Calculated properties

The reaction [C4H9S]* + ZnEt2 → Et* + [C4H9S]ZnEt (ZnEt2 = diethylzinc) at a full inhibitor layer of butanethiol (bound by BuSH + OH* → C4H9S* + H2O; 3.3 per nm²) on amorphous HfO₂ film surface with an areal OH density of 6.7/nm² (10 Pa gas pressure, 1.19 nm² cell) was studied in transition-state theory on ωB97M-V//r2SCAN+rVV10 (remark: not checked against measurements; from a constrained structure, not a true saddle; one patch of a glass that a learned potential made; the constraint may raise the top; with estimated vibrations), where its log10(k/s⁻¹) from the adsorbed state at 250 °C equals 7.3.
The reaction [C6H5N]H* + Hf(NMe2)4 → [C6H5N]Hf(NMe2)3* + HNMe2 (Hf(NMe2)4 = tetrakis(dimethylamido)hafnium) at a full inhibitor layer of aniline (bound by aniline → C6H6N* + ½ H2; 3.9 per nm²), less one molecule per cell, on clean (100) facet of Cu (10 Pa gas pressure, 1.01 nm² cell) was studied in transition-state theory on r2SCAN+rVV10 (remark: not checked against measurements; with estimated vibrations), where its log10 A (s⁻¹), reaction from the adsorbed state, 250 °C equals 9.9 and its log10(k/s⁻¹) from the adsorbed state at 250 °C equals -2.7.
Within transition-state theory on ωB97M-V//r2SCAN+rVV10, the reaction C10H23Si* + H2O → C10H24OSi + H* at a full inhibitor layer of (dimethylamino)dimethyl(octyl)silane (bound by SiMe2(nOct)(NMe2) + H* → SiC10H23* + C2H7N; 2.8 per nm²) on amorphous SiO₂ film surface with an areal OH density of 4.1/nm² (10 Pa gas pressure, 1.45 nm² cell) (remark: r2SCAN+rVV10 missed its lab check on layers' densities and losses; one patch of a glass that a learned potential made; the reference surface relaxed to a lower form; the slab has a lower form) is found to have a log10 of the site-normalized net reaction rate in s⁻¹ at 150 °C, with competing channels neglected of -11.0, a log10 of the site-normalized net reaction rate in s⁻¹ at 250 °C, with competing channels neglected of -9.0, a log10 of the site-normalized net reaction rate in s⁻¹ at 350 °C, with competing channels neglected of -7.6 and a log10 of the site-normalized net reaction rate in s⁻¹ at 450 °C, with competing channels neglected of -6.6.
Within transition-state theory on rev-vdW-DF2//r2SCAN+rVV10, the reaction [C2H3O2]* + HfCl4 → Cl* + [C2H3O2]HfCl3* at a full inhibitor layer of acetic acid (bound by AcOH + OH* → C2H3O2* + H2O; 4.5 per nm²), less one molecule per cell, on hydroxylated monoclinic ZrO₂(1̄11) with 4.5 bridging OH nm⁻² (10 Pa gas pressure, 1.33 nm² cell) (remark: not checked against measurements; a higher saddle may lie on the way; an unconfirmed saddle; in the adsorbed product the ligand only bridges to the surface; with estimated vibrations) is found to have a log10 of the backward rate constant (s⁻¹) at 250 °C of 7.7.
The reaction WF6 → WF5* + F* at a full inhibitor layer of butanethiol (bound by BuSH → C4H9S* + ½ H2; 6.1 per nm²), less one molecule per cell, on clean (110) facet of W (A = 1.48 nm² per cell) was studied in optB88-vdW//r2SCAN+rVV10 (remark: not checked against measurements; a lower path may exist; the inhibitors move aside, over an unknown barrier; the reference layer relaxed to a lower form; the top may be a constrained point on the way into the layer), where its E_TS relative to the separated reactants equals -0.84 eV and its shift of the transition-state energy by the inhibitor, inhibited less uninhibited surface, each at its best site equals 0.81 eV.
The reaction O-H* + Ru(EtCp)2 → O-Ru(EtCp)* + EtCpH (Ru(EtCp)2 = bis(ethylcyclopentadienyl)ruthenium) on OH/H₂O-terminated GaN(0001), with OH on 3/4 and H₂O on 1/4 of the topmost Ga atoms (10 Pa gas pressure, 1.05 nm² cell) was studied in transition-state theory on r2SCAN+rVV10 (remark: this method missed its lab check on sticking probabilities; a lower path may exist; the polar slab has an unscreened field; the slab has a lower form), where its log10 of the site-normalized net reaction rate in s⁻¹ at 150 °C, with competing channels neglected equals -21.4, its log10 of the site-normalized net reaction rate in s⁻¹ at 250 °C, with competing channels neglected equals -17.6, its log10 of the site-normalized net reaction rate in s⁻¹ at 350 °C, with competing channels neglected equals -14.9 and its log10 of the site-normalized net reaction rate in s⁻¹ at 450 °C, with competing channels neglected equals -13.0.
HfCl4 adsorbed on a full inhibitor layer of 3-hexyne (bound by hexyne + H* → C6H11*; 2.8 per nm²), less one molecule per cell, on native oxide of Co metal (wurtzite CoO(0001) model, 5.7 bridging OH groups per nm²) (A = 1.40 nm² per cell) was studied in transition-state theory on r2SCAN+rVV10 (remark: not checked against measurements; with estimated vibrations), where its activation energy for molecular desorption from the Arrhenius equation at 250 °C equals 3.02 eV, its log10 A (s⁻¹), molecular desorption, 250 °C equals 17.9, its log10(k_des/s⁻¹) for molecular desorption at 150 °C equals -18.0, its log10(k_des/s⁻¹) for molecular desorption at 250 °C equals -11.1 and its log10(k_des/s⁻¹) for molecular desorption at 350 °C equals -6.5.
Within transition-state theory on rev-vdW-DF2//r2SCAN+rVV10, the reaction MoH(C5H5)2* + H2 → MoH2(C5H5)* + CpH on β-Si3N4(0001) with 6.0 OH and 6.0 NH per nm², carrying the product of O-H* + MoCp2H2 → O-MoH(C5H5)2* + H2 (10 Pa gas pressure, 1.50 nm² cell) (remark: not checked against measurements; the slab has a lower form; with estimated vibrations) is found to have a log10(k/s⁻¹) from the adsorbed state at 250 °C of -8.1.
Within r2SCAN+rVV10, the reaction C8H10N* + H2O → PhNMe2 + OH* at a full inhibitor layer of N,N-dimethylaniline (bound by PhNMe2 → C8H10N* + ½ H2; 1.9 per nm²) on clean (0001) facet of Ru (A = 1.57 nm² per cell) (remark: this method missed its lab check on layers' densities and losses) is found to have a reaction energy to the adsorbed products, relative to the separated reactants of -0.67 eV, a ΔE_rxn (separated reactants → separated products) of 1.49 eV and a product desorption energy of 2.16 eV.
The reaction Ru(EtCp)2 → Ru(EtCp)* + EtCp* (Ru(EtCp)2 = bis(ethylcyclopentadienyl)ruthenium) on clean (111) facet of Rh (A = 0.99 nm² per cell) was studied in r2SCAN+rVV10 (remark: this method missed its lab check on barriers; a higher saddle may lie on the way; crowded by its periodic images; r2SCAN+rVV10's magnetism here may be an artefact; the adsorbed molecule has a nearly broken bond), where its activation barrier relative to the adsorbed state equals 0.13 eV.
Within transition-state theory on optB88-vdW//r2SCAN+rVV10, the reaction [C2H3O2]* + MoO2Cl2 → Cl* + [C2H3O2]MoO2Cl* at a full inhibitor layer of acetic acid (bound by AcOH → C2H3O2* + ½ H2; 7.2 per nm²) on clean (111) facet of Pt (10 Pa gas pressure, 1.67 nm² cell) (remark: not checked against measurements; a product has no bond to the surface, and might desorb; the product can fall back, so it assumes a further step that takes 1 s; with estimated vibrations) is found to have a log10 of the site-normalized net reaction rate in s⁻¹ at 250 °C, with competing channels neglected of -10.9, a log10 of the site-normalized net reaction rate in s⁻¹ at 400 °C, with competing channels neglected of -9.4 and a log10 of the site-normalized net reaction rate in s⁻¹ at 550 °C, with competing channels neglected of -10.0.
H2 adsorbed on Si(100)-(2×1), with one H on each dimer atom, carrying the product of Ru(dmbd)(CO)3 → Ru(dmbd)(CO)2* + CO (A = 1.18 nm² per cell) was studied in rev-vdW-DF2//r2SCAN+rVV10 (remark: not checked against measurements), where its molecular adsorption energy (negative if bound) equals -0.08 eV.
Methoxo(methyl)bis(methylcyclopentadienyl)hafnium adsorbed on OH-terminated 4H-SiC(0001) (one OH per surface Si atom) (A = 0.98 nm² per cell) was studied in HSE06-D3(BJ)//r2SCAN+rVV10 (remark: not checked against measurements; on the hexagonally stacked one of this polytype's two terraces), where its molecular adsorption energy (negative if bound) equals -0.87 eV.
Within rev-vdW-DF2//r2SCAN+rVV10, the reaction Ge-H* + Ru(EtCp)2 → Ge-Ru(EtCp)* + EtCpH (Ru(EtCp)2 = bis(ethylcyclopentadienyl)ruthenium) on Ge(100)-(2×1), with one H on each dimer atom (1.28 nm² cell) (remark: r2SCAN+rVV10 missed its lab check on barriers; a lower path may exist) is found to have an activation barrier relative to the adsorbed state of 1.42 eV and an E_TS relative to the separated reactants of 0.81 eV.
Within transition-state theory on optB88-vdW//r2SCAN+rVV10, tris(acetylacetonato)ruthenium adsorbed on bare TaN(100), cubic phase, distorted (A = 1.54 nm² per cell) (remark: not checked against measurements; a structure isn't fully relaxed; crowded by its periodic images; its electronic state is in doubt; the adsorbed molecule has a nearly broken bond; the ideal slab's distortion is peculiar to this cell) is found to have an activation energy for molecular desorption from the Arrhenius equation at 250 °C of 6.53 eV, a log10(k_des/s⁻¹) for molecular desorption at 150 °C of -52.6, a log10(k_des/s⁻¹) for molecular desorption at 250 °C of -37.7, a log10(k_des/s⁻¹) for molecular desorption at 350 °C of -27.7 and a log10(k_des/s⁻¹) for molecular desorption at 450 °C of -20.4.
Within transition-state theory on optB88-vdW//r2SCAN+rVV10, RuO4 adsorbed on a full inhibitor layer of methanesulfonic acid (bound by MeSO3H → CH3SO3* + ½ H2; 5.6 per nm²) on clean (100) surface of TiN (A = 1.78 nm² per cell) (remark: not checked against measurements; its electronic state is in doubt; the adsorbed precursor is ionized, so this holds only at about one per cell; with estimated vibrations) is found to have an activation energy for molecular desorption from the Arrhenius equation at 250 °C of 0.64 eV, a log10(k_des/s⁻¹) for molecular desorption at 150 °C of 7.8, a log10(k_des/s⁻¹) for molecular desorption at 250 °C of 9.2 and a log10(k_des/s⁻¹) for molecular desorption at 350 °C of 10.2.
Within transition-state theory on rev-vdW-DF2//r2SCAN+rVV10, H2 adsorbed on amorphous TiO₂ at 4.1 OH·nm⁻² bearing the O-Ru(C₆H₆)(chd·H)* species left when Ru(C₆H₆)(chd) reacts with O-H* and the H goes onto the chd ring (A = 1.46 nm² per cell) (remark: not checked against measurements; one patch of a glass that a learned potential made) is found to have a log10(k_des/s⁻¹) for molecular desorption at 150 °C of 12.9, a log10(k_des/s⁻¹) for molecular desorption at 250 °C of 12.9, a log10(k_des/s⁻¹) for molecular desorption at 350 °C of 12.9 and a log10(k_des/s⁻¹) for molecular desorption at 450 °C of 12.9.
The reaction Hf(NEtMe)4 → C12H31HfN4* + H* (by C-H scission; Hf(NEtMe)4 = tetrakis(ethylmethylamido)hafnium) on clean (110) surface of NiAl (A = 0.92 nm² per cell) was studied in RPBE//r2SCAN+rVV10 (remark: not checked against measurements), where its reaction energy to the adsorbed products, relative to the separated reactants equals 1.64 eV.
Within transition-state theory on r2SCAN+rVV10, (2,4-dimethylpentadienyl)(ethylcyclopentadienyl)ruthenium adsorbed on amorphous WO₃ slab with a surface OH density of 4.1 per nm², modeling the native oxide on tungsten (10 Pa gas pressure, 1.46 nm² cell) (remark: not checked against measurements; one patch of a glass that a learned potential made) is found to have a lg θ_eq for molecular adsorption at 250 °C, with no reactions considered of -4.9.
HfCl4 adsorbed on a full inhibitor layer of butylphosphonic acid (bound by BuPO3H2 → PC4H10O3* + ½ H2; 5.4 per nm²) on bare Co(0001) (1.47 nm² cell) was studied in optB88-vdW//r2SCAN+rVV10 (remark: not checked against measurements), where its molecular adsorption energy (negative if bound) equals -0.46 eV.
The reaction HfCl4 → HfCl3* + Cl* at a full inhibitor layer of aniline (bound by aniline → C6H6N* + H*; 1.7 per nm²) on bare RuO2(110) (1.18 nm² cell) was studied in rev-vdW-DF2//r2SCAN+rVV10 (remark: not checked against measurements; an unconfirmed saddle; its electronic state is in doubt; r2SCAN+rVV10's magnetism here may be an artefact; the inhibitors move aside, over an unknown barrier), where its E_TS relative to the separated reactants equals -2.60 eV, its activation barrier relative to the adsorbed state equals -0.05 eV and its shift of the transition-state energy by the inhibitor, inhibited less uninhibited surface, each at its best site equals 0.38 eV.
Within transition-state theory on optB88-vdW//r2SCAN+rVV10, AlCl3 adsorbed on a full inhibitor layer of aniline (bound by aniline → C6H6N* + ½ H2; 2.6 per nm²), less one molecule per cell, on bare Mo(110) (1.54 nm² cell, gas at 10 Pa) (remark: not checked against measurements; with estimated vibrations) is found to have a lg θ_eq for molecular adsorption at 250 °C, with no reactions considered of 0.0.
Within r2SCAN+rVV10, the reaction Co(C5H5)* + H2 → CoH(C5H5)* + H* (with that H on an atom that held the fragment) on amorphous Al2O3 with 7.2 OH per nm², carrying the product of O-H* + CoCp2 → O-Co(C5H5)* + CpH (1.11 nm² cell) (remark: one patch of a glass that a learned potential made; the precursor's own reaction is doubtful; the reference surface isn't in its lowest form; the slab has a lower form) is found to have a H–O separation at the saddle point for the bond that forms of 1.14 Å, a Co–H separation at the saddle point for the bond that forms of 1.53 Å, a H-H distance at the transition state, for a bond that the reaction breaks of 1.20 Å and a lower bound on ν_imag of the transition state of 176 cm⁻¹.
Bis(ethylcyclopentadienyl)ruthenium adsorbed on a full inhibitor layer of pyridine (bound by pyridine → C5H4N* + H*; 2.0 per nm²), less one molecule per cell, on native oxide of molybdenum, modeled as amorphous MoO₃ with 4.1 OH per nm² (A = 1.46 nm² per cell) was studied in transition-state theory on HSE06-D3(BJ)//r2SCAN+rVV10 (remark: not checked against measurements; one patch of a glass that a learned potential made; with estimated vibrations), where its activation energy for molecular desorption from the Arrhenius equation at 250 °C equals 0.86 eV, its log10(k_des/s⁻¹) for molecular desorption at 150 °C equals 8.0, its log10(k_des/s⁻¹) for molecular desorption at 250 °C equals 10.0 and its log10(k_des/s⁻¹) for molecular desorption at 350 °C equals 11.3.